Calculated properties

Ca2TiRh3 (R-3m, rhombohedral), +3.6% biaxial strain in the (11-20) plane, other dimensions held; r²SCAN; mean distance to the nearest neighbour: 2.744 Å; shortest distance from Rh to its first shell of neighbours: 2.612 Å; longest distance from Rh to its first shell of neighbours: 3.313 Å
CoPt5Zn4 (P4/mmm, tetragonal), +1% biaxial strain in the (001) plane, other dimensions held; r²SCAN; mean distance to the nearest neighbour: 2.672 Å; shortest distance from Pt to its first shell of neighbours: 2.654 Å; longest distance from Pt to its first shell of neighbours: 2.847 Å
SrO2 (C2/c, monoclinic), +1.5% shear strain between [010] and [001]; HSE; mean distance to the nearest neighbour: 1.832 Å; shortest distance from O to its first shell of neighbours: 1.477 Å; longest distance from O to its first shell of neighbours: 1.478 Å
MgZrHg (P4/nmm), on the lattice of MgZrZn; r²SCAN; mean distance to the nearest neighbour: 2.902 Å; mean distance from the Hg site to its 12 nearest neighbours: 3.001 Å
CoNi7Si2Ge2 (Pm, monoclinic), +2% biaxial strain in the (010) plane, other dimensions held; r²SCAN; mean distance to the nearest neighbour: 2.341 Å; shortest distance from Ge to its first shell of neighbours: 2.354 Å; longest distance from Ge to its first shell of neighbours: 2.870 Å
Te3P4 (R-3m, rhombohedral), on the lattice of Te3As4; r2SCAN+D3(BJ); mean distance to the nearest neighbour: 2.698 Å; mean distance from the P site to its first shell of neighbours: 2.715 Å
Ge3TeSeS4, nanosheet, on the lattice of Sn3TeSeS4; r²SCAN; mean distance to the nearest neighbour: 2.480 Å; height between the outermost atoms: 3.079 Å; mean distance from the Ge site to its 6 nearest neighbours: 2.582 Å
Ca5Au4Mg (P4/mmm, tetragonal), +2.4% uniaxial strain along [001], other dimensions held; r²SCAN; mean distance to the nearest neighbour: 3.169 Å; shortest distance from Au to its first shell of neighbours: 3.101 Å; longest distance from Au to its first shell of neighbours: 3.179 Å
MoRu4Cu (I422), on the lattice of MoCo4Cu; r²SCAN; mean distance to the nearest neighbour: 2.372 Å; mean distance from the Ru site to its 5 nearest neighbours: 2.426 Å
GaSbO4 (C2/m, monoclinic), +0.75% shear strain between [010] and [001]; r²SCAN; mean distance to the nearest neighbour: 1.903 Å; shortest distance from Ga to its first shell of neighbours: 1.819 Å; longest distance from Ga to its first shell of neighbours: 2.228 Å
Li2CaPH (Cmcm), on the lattice of Li2SrPH; r²SCAN; mean distance to the nearest neighbour: 2.216 Å; mean distance from the Ca site to its 4 nearest neighbours: 2.817 Å
LaRuPbSi (P21/m, monoclinic), +2% uniaxial strain along [010], other dimensions held; r²SCAN; mean distance to the nearest neighbour: 2.639 Å; shortest distance from Si to its first shell of neighbours: 2.377 Å; longest distance from Si to its first shell of neighbours: 2.767 Å